a-LaAlO₃, one Ar atom, at one cell's lowest site, centred 1.93 Å from the nearest atom of the undisturbed glass, closest contact Ar to O 2.83 Å, at rest
functional: r²SCAN+rVV10
remark: a learned potential made the glass; bonds of the glass change
ω_harm of the guest (highest mode, fixed host): 160 cm⁻¹
ω_harm of the guest (2nd highest mode, fixed host): 140 cm⁻¹
3rd highest harmonic normal-mode frequency of the gas species with the glass network fixed: 90 cm⁻¹

amorphous GeS2, one Ne atom, at one cell's bottleneck, in a ring of 9 Ge and 8 S atoms, centred 2.4 Å from the nearest atom of the undisturbed glass, closest contact Ne to S 2.84 Å, at the transition state
functional: r²SCAN+rVV10
remark: a learned potential made the glass; the top is approximate, as no saddle converged
ω_harm of the guest (highest mode, fixed host): 200 cm⁻¹
ω_harm of the guest (2nd highest mode, fixed host): 80 cm⁻¹

amorphous ZnSnO3, one Ne atom, at one cell's lowest site, centred 2.29 Å from the nearest atom of the undisturbed glass, closest contact Ne to O 2.41 Å, at rest
functional: r²SCAN+rVV10
remark: a learned potential made the glass
ω_harm of the guest (highest mode, fixed host): 280 cm⁻¹
ω_harm of the guest (2nd highest mode, fixed host): 190 cm⁻¹
3rd highest harmonic normal-mode frequency of the gas species with the glass network fixed: 130 cm⁻¹

a-Na₂Si₂O₅, one He atom, at one cell's bottleneck, in a ring of 2 Na, 5 Si and 7 O atoms, centred 1.22 Å from the nearest atom of the undisturbed glass, closest contact He to O 2.36 Å, at the transition state
functional: r²SCAN+rVV10
remark: a learned potential made the glass; bonds of the glass change
ω_harm of the guest (highest mode, fixed host): 450 cm⁻¹
ω_harm of the guest (2nd highest mode, fixed host): 270 cm⁻¹

amorphous TiSi2O6, one CO2 molecule, at one cell's lowest site, centred 2.62 Å from the nearest atom of the undisturbed glass, closest contact O to Ti 2.28 Å, at rest
functional: r²SCAN+rVV10
remark: a learned potential made the glass; bonds of the glass change; for the intact gas, which may also react with the glass; counted from a lower form of the glass
7th highest harmonic frequency from the guest-only partial Hessian: 150 cm⁻¹
8th highest harmonic frequency from the guest-only partial Hessian: 130 cm⁻¹
9th highest harmonic frequency from the guest-only partial Hessian: 100 cm⁻¹

a-Y₂O₃, one Ar atom, at one cell's bottleneck, in a ring of 5 Y and 5 O atoms, centred 1.91 Å from the nearest atom of the undisturbed glass, closest contact Ar to O 2.38 Å, at the transition state
functional: r²SCAN+rVV10
remark: a learned potential made the glass; bonds of the glass change
ω_harm of the guest (highest mode, fixed host): 330 cm⁻¹
ω_harm of the guest (2nd highest mode, fixed host): 220 cm⁻¹

a-MgAl₂O₄, one triplet O2 molecule, at one cell's lowest site, centred 2.47 Å from the nearest atom of the undisturbed glass, closest contact O to Al 2.32 Å, at rest
functional: r²SCAN+rVV10
remark: a learned potential made the glass; the search can miss sites where the gas takes an electron or reacts; the gas is partly an ion, which semilocal DFT favours
ω_harm of the guest (highest mode, fixed host): 1400 cm⁻¹
ω_harm of the guest (2nd highest mode, fixed host): 280 cm⁻¹
3rd highest harmonic normal-mode frequency of the gas species with the glass network fixed: 240 cm⁻¹
4th highest harmonic frequency from the guest-only partial Hessian: 230 cm⁻¹
5th highest harmonic frequency from the guest-only partial Hessian: 220 cm⁻¹
6th highest harmonic frequency from the guest-only partial Hessian: 160 cm⁻¹

amorphous GeSe, one Ar atom, at one cell's bottleneck, centred 2.47 Å from the nearest atom of the undisturbed glass, closest contact Ar to Se 3.08 Å, at the transition state
functional: r²SCAN+rVV10
remark: a learned potential made the glass; bonds of the glass change; what the saddle joins is unconfirmed; the barrier is only a lower bound for its path; a lower path may be missing
ω_harm of the guest (highest mode, fixed host): 190 cm⁻¹
ω_harm of the guest (2nd highest mode, fixed host): 120 cm⁻¹

phosphosilicate glass with one P to eight Si (modelled as Si32P4O74), one Cl2 molecule, at one cell's bottleneck, in a ring of 9 Si, 1 P and 10 O atoms, centred 2.17 Å from the nearest atom of the undisturbed glass, closest contact Cl to O 2.72 Å, at the transition state
functional: r²SCAN+rVV10
remark: the glass is a bond-switching model
ω_harm of the guest (highest mode, fixed host): 550 cm⁻¹
ω_harm of the guest (2nd highest mode, fixed host): 220 cm⁻¹
3rd highest harmonic normal-mode frequency of the gas species with the glass network fixed: 160 cm⁻¹
4th highest harmonic frequency from the guest-only partial Hessian: 130 cm⁻¹
5th highest harmonic frequency from the guest-only partial Hessian: 100 cm⁻¹

hydrogenated amorphous silicon, with 10% H (modelled as H12Si108), one Kr atom, at one cell's bottleneck, in a ring of 16 Si atoms, centred 1.36 Å from the nearest atom of the undisturbed glass, closest contact Kr to H 2.31 Å, at the transition state
functional: r²SCAN+rVV10
remark: a learned potential made the glass
ω_harm of the guest (highest mode, fixed host): 170 cm⁻¹
ω_harm of the guest (2nd highest mode, fixed host): 120 cm⁻¹

a-CaMgSi₂O₆, one He atom, at one cell's lowest site, centred 2.39 Å from the nearest atom of the undisturbed glass, closest contact He to Ca 2.43 Å, at rest
functional: r²SCAN+rVV10
remark: a learned potential made the glass
ω_harm of the guest (highest mode, fixed host): 310 cm⁻¹
ω_harm of the guest (2nd highest mode, fixed host): 260 cm⁻¹
3rd highest harmonic normal-mode frequency of the gas species with the glass network fixed: 140 cm⁻¹

a-As₂Se₃, one H2O molecule, at one cell's lowest site, centred 2.62 Å from the nearest atom of the undisturbed glass, closest contact H to Se 2.44 Å, at rest
functional: r²SCAN+rVV10
remark: a learned potential made the glass
ω_harm of the guest (highest mode, fixed host): 3650 cm⁻¹
ω_harm of the guest (2nd highest mode, fixed host): 3570 cm⁻¹
3rd highest harmonic normal-mode frequency of the gas species with the glass network fixed: 1590 cm⁻¹
4th highest harmonic frequency from the guest-only partial Hessian: 470 cm⁻¹
5th highest harmonic frequency from the guest-only partial Hessian: 410 cm⁻¹
6th highest harmonic frequency from the guest-only partial Hessian: 320 cm⁻¹

low-density amorphous SiO₂ network, one NO molecule, at one cell's lowest site, centred 3.03 Å from the nearest atom of the undisturbed glass, closest contact N to O 2.90 Å, at rest
functional: r²SCAN+rVV10
remark: the glass is a bond-switching model; the search can miss sites where the gas takes an electron or reacts
ω_harm of the guest (highest mode, fixed host): 1990 cm⁻¹
ω_harm of the guest (2nd highest mode, fixed host): 130 cm⁻¹
3rd highest harmonic normal-mode frequency of the gas species with the glass network fixed: 100 cm⁻¹
4th highest harmonic frequency from the guest-only partial Hessian: 80 cm⁻¹
5th highest harmonic frequency from the guest-only partial Hessian: 70 cm⁻¹
6th highest harmonic frequency from the guest-only partial Hessian: 40 cm⁻¹

amorphous SiOCN with 11 at.% H (Si₄₀O₄₀N₁₈C₁₀H₁₄ model), one Ne atom, at one cell's bottleneck, in a ring of 8 Si, 2 C, 1 N and 5 O atoms, centred 2.07 Å from the nearest atom of the undisturbed glass, closest contact Ne to H 2.28 Å, at the transition state
functional: r²SCAN+rVV10
remark: the glass is a bond-switching model
ω_harm of the guest (highest mode, fixed host): 250 cm⁻¹
ω_harm of the guest (2nd highest mode, fixed host): 110 cm⁻¹

a-Y₂Si₂O₇, one H2 molecule, at one cell's lowest site, centred 2.5 Å from the nearest atom of the undisturbed glass, closest contact H to O 2.17 Å, at rest
functional: r²SCAN+rVV10
remark: a learned potential made the glass
ω_harm of the guest (highest mode, fixed host): 4130 cm⁻¹
ω_harm of the guest (2nd highest mode, fixed host): 820 cm⁻¹
3rd highest harmonic normal-mode frequency of the gas species with the glass network fixed: 660 cm⁻¹
4th highest harmonic frequency from the guest-only partial Hessian: 490 cm⁻¹
5th highest harmonic frequency from the guest-only partial Hessian: 480 cm⁻¹
6th highest harmonic frequency from the guest-only partial Hessian: 330 cm⁻¹

a-Ga₂O₃, one Ar atom, at one cell's lowest site, centred 2.26 Å from the nearest atom of the undisturbed glass, closest contact Ar to O 2.68 Å, at rest
functional: r²SCAN+rVV10
remark: a learned potential made the glass; bonds of the glass change
ω_harm of the guest (highest mode, fixed host): 220 cm⁻¹
ω_harm of the guest (2nd highest mode, fixed host): 170 cm⁻¹
3rd highest harmonic normal-mode frequency of the gas species with the glass network fixed: 140 cm⁻¹